Calculated properties

Formula & Space group & System & Functional & Remark & Result \\
\hline
(0001) face of wurtzite-structure ZnO after hydroxylation, carrying 5.6 OH bridges per nm² & - & surface Zn atom (bonded to 3 O, and to N of the adsorbate; 1.1 Å below the adsorbate-free surface's top heavy atom) beside the adsorbed product of the step O-H* + In(NMe2)3 → O-In(NMe2)2* + HNMe2, surface coverage 0.92 nm⁻² & r2SCAN ΔSCF on r2SCAN+rVV10 geometries & its lab check passed, but had no case like this; the slab has an unscreened polarization field; the slab's own field lowers the top's lines by roughly 0.2 eV against the substrate's; the product may have lower forms; less sure, as electrons probably drifted into a level that the hole pulls down & Zn 2p3/2 BE shift from the substrate signal 0.18 eV \\
Si(110), with one H on each top Si atom & - & etch step (*Si)Si(OH)3 + HF(g) → *SiH + SiF(OH)3(g) (HF breaking the last Si-Si back bond; once the site has reacted with 2 H2O), 1.25 nm² cell & HSE06-D3(BJ)//r2SCAN+rVV10 with a ωB97M-V cluster correction & r2SCAN+rVV10 missed its lab check on barriers & activation energy from the adsorbed state 1.76 eV; TS energy relative to isolated reactants 1.30 eV \\
gaseous BMe(NC4H8) & - & name: methyl(pyrrolidino)boron & ωB97M-V//ωB97X-D3(BJ) & not checked against measurements; the ion is at best metastable & adiabatic electron affinity (AEA) -0.06 eV \\
trigonal NTa2 & P-3m1, #164 & free-standing 1.96 nm thick (0001) film, 12-atomic-layer slab, Ta-terminated on both sides, unrelaxed spacing of 1.26 Å to the subsurface N layer & PBEsol on rescaled r2SCAN geometries & not checked against measurements & energy per atom relative to the bulk crystal at 0 K 0.272 eV per atom; effective surface energy γ_eff at 0 K (excess energy per nominal area) 3.22 J m⁻² \\
AlN & - & substitutional W on the Al site (WAl), charge 0, spin 3/2, about Cs symmetry, nucleus: W with 4 N at 2.00 to 2.18 Å, part of the defect and with the most spin & r2SCAN on HSE06 geometries & the ground state is unsure & Voronoi atomic spin population ρ 1.912 electrons \\
NO adsorption on chlorinated rutile-phase TiO2(110) (2.6 Cl_t and 2.6 Cl_br per nm²) & - & molecular adsorption, coverage 0.87 nm⁻² & HSE06-D3//r2SCAN+rVV10 & not checked against measurements; depends on the slab's thickness & adsorption energy (negative if bound) -0.44 eV \\
Ga-Zn-O in the amorphous phase (Ga:Zn at. ratio 2:1) & - & H atom (neighbours Ga at 1.65 Å (which has 3 O), Zn at 1.84 Å (3 O); nearest O at 2.59 and 2.71 Å) at an O vacancy holding one H (charge +1; as H on metal; the missing O was bonded to 2 Ga and 1 Zn; nearest metals Zn at 1.9 Å, Ga at 2.0 Å, Ga at 2.5 Å, Ga at 3.1 Å and Ga at 3.2 Å) & LAK on r2SCAN geometries & such values missed their lab check, which had only other elements; a learned potential made the glass & quadrupolar coupling C_Q(²H) 0.064 MHz; quadrupolar asymmetry parameter ηQ 0.30 \\
parallel-plate capacitor of wurtzite-type AlN(0001) with both Pt(111) plates grounded & - & 8 cation planes thick, fcc Pt strained to fit the film, abrupt single-domain model, with 1 N added for each outermost cation at its top interface, polarized away from the top interface, at the interface that the polarization points away from & r2SCAN+rVV10 & not checked against measurements; an electrode reconstructed & interlayer spacing between the last cation layer of the film and the first electrode layer 5.48 Å; rumpling of the electrode's first atomic plane 0.17 Å; total Bader charge in the interface-side half of the electrode slab 2.58 e/nm²; average net charge on the film's outermost nitrogen atoms from Bader analysis -1.02 e; maximum height of the film's N atoms above its outermost cation plane 4.29 Å \\
polar orthorhombic (Pca21) ZrO2 with Y on 6.25% of the cation sites and V on 6.25% of the cation sites & - & stress-free, one quasi-random Zr28Y2V2O64 cell, single domain, axis 1 the long one and 3 along the polarization as counted from fluorite & DFT-LDA & not checked against measurements & elastic tensor component C44 71 GPa; elastic tensor component C55 66 GPa; elastic tensor component C66 93 GPa \\
unsupported (101) nanosheet comprising 8 cationic layers of orthorhombic Pca21-ZrO2 & - & polar direction c, surface excess of 1 O per 37 Å² on each side, as peroxo species & one-shot HSE06 on r2SCAN+rVV10 orbitals and geometries & not checked against measurements; includes the effect of the field from its faces' net charge; it may have no barrier to the lower form; only metastable & slab energy in excess of the bulk crystal and free O2 at 0 K, divided by the total area of both surfaces 1.817 J m⁻²; relative energy (references: bulk monoclinic P21/c and free O2, 0 K) 588.0 meV per cation \\
amorphous Si-O-C network in which 9% of the atoms are C and none are H (model stoichiometry Si42C10O64) & - & reaction Si-C + HBr → Si-Br + H-C of one molecule with one Si-C bond, for a single 1.97 Å bond picked because its product lies low, with 3 O and 1 C on the attacked Si and 4 Si on the leaving C, at 100°, 110° and 111° to the bond & r2SCAN on r2SCAN+rVV10 geometries & the same calculation in r2SCAN+rVV10 missed its lab check on reaction energies; the glass is a bond-switching model & reaction energy ΔE referenced to the isolated molecule and the bare glass, negative if favorable -2.11 eV \\
2×1-reconstructed Ge(100) with each dimer atom terminated by one H & - & reaction Ge-H* + Ti(NMe2)4 → Ge-NMe2* + TiH(NMe2)3 (ligand's swap with surface hydrogen), A = 1.28 nm² per surface cell & r2SCAN+rVV10 & - & ZPE correction to the activation barrier, relative to the adsorbed state 0.00 eV; zero-point energy correction to the transition-state energy relative to the separated reactants 0.02 eV; zero-point correction to E_ads before reaction 0.01 eV; change in zero-point energy from the separated reactants to the separated products -0.01 eV \\
a single Mg adatom on Ir(111) & - & - & transition-state theory on r2SCAN+rVV10 & this method missed its lab check on barriers & Γ_hop per path in the easiest direction at 25 °C 2.1e+10 s⁻¹; Γ_hop per path in the easiest direction at 100 °C 5.8e+10 s⁻¹ \\
HfF4(100) with one added HfF4 unit & - & ligand transfer F* + Sn(acac)2 → acac* + SnF(acac), which hands acac to the added Hf atom (originally bonded to 6 F), 1.52 nm² cell & rev-vdW-DF2//r2SCAN+rVV10 & r2SCAN+rVV10 missed its lab check on barriers; a lower path may exist & activation energy from the adsorbed state 0.07 eV; transition state energy with respect to the separated reactants -1.36 eV; reverse activation energy from the adsorbed products 0.83 eV \\
monoclinic HfO2 & P2_1/c, #14 & substitutional Cr on the Hf site (CrHf), charge state -1, 3 unpaired electrons, free-carrier scattering neglected, directionally averaged & r2SCAN + T-matrix and Boltzmann transport & this method missed its lab check on dopants that give free carriers; the defect's scattering is probably a little low; leaves out scattering by the defect's spin or reorientation; the host's anharmonic force constants fit less well than usual & lattice thermal conductivity κL (300 K, 1e17 defects/cm³) 13.0 W m⁻¹ K⁻¹; lattice thermal conductivity κL (300 K, 1e18 defects/cm³) 13.0 W m⁻¹ K⁻¹; κph (T = 300 K, n_def = 1 × 10¹⁹ cm⁻³) 12.9 W m⁻¹ K⁻¹; phonon thermal conductivity at 300 K and a defect density of 1 × 10²⁰ cm⁻³ 11.8 W m⁻¹ K⁻¹; lattice thermal conductivity at 300 K for a defect concentration of 1 × 10²¹ cm⁻³ 7.88 W m⁻¹ K⁻¹ \\
α-cristobalite SiO2(101) surface with 4.9 single silanol groups per nm² & - & C atom (bonded to 3 H and C; one of 6 alike) of intact adsorbed Al(iPr)3, surface coverage 0.61 nm⁻² & HSE06 ΔSCF on r2SCAN+rVV10 geometries & its lab check passed, but had no case like this & C 1s binding energy (referenced to the vacuum level of the adsorbate-free surface, calibrated to one measured line) 289.23 eV \\
clean Ru(0001) & - & O atom (bonded to H and C, and to Ru of the surface; donating an H bond to O) of intact adsorbed 2,2,6,6-tetramethyl-3,5-heptanedione (enol), surface coverage 0.63 nm⁻² & r2SCAN ΔSCF on r2SCAN+rVV10 geometries & not checked against measurements & core-level O 1s binding-energy shift (relative to O bonded to H and C in gaseous Hthd, after adding the adsorbate-free surface's work function) -1.28 eV; initial-state part of the O 1s shift (relative to O bonded to H and C in gaseous Hthd, after adding the adsorbate-free surface's work function) 1.43 eV; final-state (screening) part of the O 1s shift (relative to O bonded to H and C in gaseous Hthd, after adding the adsorbate-free surface's work function) -2.71 eV \\
amorphous indium gallium zinc oxide with an atomic ratio of In:Ga:Zn = 2:1:2 & - & Zn atom (bonded to 3 O and 1 H; to 4 O without the defect; 1.69 Å from the defect) at an O vacancy holding one H (charge -1; as H on metal; the missing O was bonded to 2 In and 2 Zn; nearest metals In at 2.0 Å, Zn at 2.0 Å, In at 2.1 Å, Zn at 2.3 Å and Ga at 3.4 Å) & LAK on r2SCAN geometries & such values missed their lab check; a learned potential made the glass; it may ionize in a larger cell; metals trap two of the electrons, and in HSE06 such forms are almost never as stable as charge +1 & electric quadrupole interaction constant C_Q(⁶⁷Zn) 32.4 MHz \\
rutile SnO2 & P42/mnm & Cu on Sn's site, charge 0, spin 3/2, about C2v symmetry, nucleus: Cu with 6 O at 1.92 to 2.08 Å, part of the defect and with the most spin & HSE06 hybrid DFT & not checked against measurements; the ground state is unsure & CQ(⁶³Cu) -14.7 MHz; electric field gradient asymmetry parameter 0.42 \\
amorphous indium gallium zinc oxide with an atomic ratio of In:Ga:Zn = 2:1:3 & - & O atom (bonded to 2 In, 1 Ga and 1 Zn; to 1 In, 1 Ga and 1 Zn without the defect; 3.96 Å from the defect) at an O vacancy with one H 2.2 Å away (charge -1; as H on metal; the missing O was bonded to 1 Ga and 2 Zn; the metals nearest to the vacant site are In at 1.6 Å, In at 1.8 Å, Ga at 2.5 Å, Zn at 2.6 Å and Zn at 3.2 Å) & HSE06 on r2SCAN geometries & such values missed their lab check; a learned potential made the glass; the structure isn't a minimum in HSE06; metals trap two of the electrons, and in HSE06 such forms are almost never as stable as charge +1; includes a lasting rearrangement of the glass & C_Q (e²qQ/h) of ¹⁷O 3.41 MHz \\
elementary step Si3H8(ads) → SiH3SiHSiH3(ads) + H(ads) on CsCl-structured RuSi(110) terminated by both Ru and Si, at CO precoverage of 6.2 nm⁻² & - & in-plane cell area 0.97 nm² & optB88-vdW//rev-vdW-DF2 & not checked against measurements; it may split as it lands; an adsorbed state may be short-lived & reaction energy with each species adsorbed separately -0.13 eV \\
AsGa & - & substitutional Ni on the Ga site (NiGa), uncharged, 3 unpaired e⁻ & r2SCAN meta-GGA & - & Ni-As bond length (4 nearest As atoms) 2.35 Å; Ni–As stretching force constant for the 4 nearest As neighbors 5.3 eV/Å² \\
unpassivated NiO(100) surface & - & reaction Ni* + 2 HCl(g) + NH3(g) → Ni vacancy holding 2 H + NiCl2(NH3)(g) at a top Ni atom (originally bonded to 5 O), surface area of 1.38 nm² per cell & RPBE//r2SCAN+rVV10 & not checked against measurements & energy of the overall reaction per atom removed -0.92 eV \\
3C-SiC & F-43m & Au on Si's site, 3C polytype, charge +2, spin 1/2, about C3v symmetry, nucleus: Si with 4 C at 1.88 to 1.89 Å, 3.43 Å from the atom with the most spin, mean of 3 alike & PBEsol on HSE06 geometries & - & Voronoi atomic spin population ρ 0.000 electrons \\
reaction Mo(C6H6)(CO)3* + O* → Mo(cyclo[CCHCHCHCHCH])(CO)3* + OH* on Mo(110) precovered with 9.1 O per nm² & - & in-plane cell area 1.75 nm² & RPBE//rev-vdW-DF2 & the barrier may be far too high, as the path may not begin at the reactant's lowest pose; the clean surface's cell may differ in width; it binds differently on the clean surface & ΔEa,app (covered − clean), with gas-phase reference states 2.17 eV \\
(Ga, Mo) co-doped rutile TiO2 with 2 Ga and 1 Mo on Ti sites in 16 formula units & - & lowest-energy arrangement identified, zero stress, space group Cm (No. 8) & r2SCAN+rVV10 & not checked against measurements & fractional contribution of oxygen to the valence band edge 0.98 \\
clean Ni(111) & - & O atom (in C5MoO5; bonded to C; one of 2 alike) of reacted Mo(CO)6 (split into C5MoO5 (on Ni) and CO (on Ni)), surface coverage 1.20 nm⁻² & RPBE ΔSCF on r2SCAN+rVV10 geometries & not checked against measurements; other products may be lower; a charge-transfer final state, so the main line may lie higher & core-level shift (CLS) of O 1s, after addition of the surface's pre-adsorption work function, with respect to O bound to C in the free hexacarbonylmolybdenum(0) molecule -2.52 eV \\
SiH2I2* dissociation to SiHI2* and H* on the Ni/Si-terminated NiSi(111) surface at a preadsorbed Cl coverage of 6.9 nm⁻² & - & in-plane cell area 1.16 nm² & harmonic transition-state theory on optB88-vdW//rev-vdW-DF2 & the same calculation in rev-vdW-DF2 missed its lab check on clean surfaces' barriers; it may split as it lands & log10 of the forward rate constant in s⁻¹ at 200 °C 2.7; log10 of the forward rate constant in s⁻¹ at 300 °C 4.5; log10 of the forward rate constant in s⁻¹ at 400 °C 5.7 \\
the reactant complex of the gas-phase ligand exchange Sn(C2H5)Cl3 + Zn(C2H5)2 → Sn(C2H5)2Cl2 + Zn(C2H5)Cl & - & singlet & ωB97X-D3(BJ) & - & Zn-Cl internuclear distance for the bond formed in going from reactants to products 3.02 Å; Mayer bond order (MBO) of the Zn–Cl bond created during the reaction 0.09 \\
extra hydrogen atom in an interstitial position near the boundary between SiO2 (amorphous) and MoS2 (monolayer) & - & 0.4 Å into monolayer MoS2 from interface 2, bonded to 1 O in charge state +1 and to 1 S in charge state -1 & HSE06+D3(BJ) & one site in one model & total spin moment in charge state 0 1 μ_B; shortest bond distance from the H atom, to a neighbouring S, charge state 0 1.374 Å; partial charge of the hydrogen atom from intrinsic atomic orbitals, charge state 0 0.10 e; Hirshfeld spin moment of the Mo atom carrying the most spin, charge state 0 0.68 μ_B \\
bare Co(0001) & - & Cl atom (bonded to 3 Co of the surface) of the adsorbed product of the step WCl5 → WCl4* + Cl*, coverage 1.19 per nm² & r2SCAN+rVV10 & the program warned about the relaxation's electronic state; the product may have lower forms & shortest Cl–Co_surf bond distance 2.32 Å; d_max(Cl–Co_surf) 2.36 Å; Δz above the uppermost heavy atom of the adsorbate-free surface 1.9 Å \\
gas-phase dissociation PdF(hfac)⁻ → PdF + hfac⁻ & - & hfac: hexafluoroacetylacetonato & ωB97M-V//ωB97X-D3(BJ) & not checked against measurements & energy of dissociation at 0 K 1.97 eV \\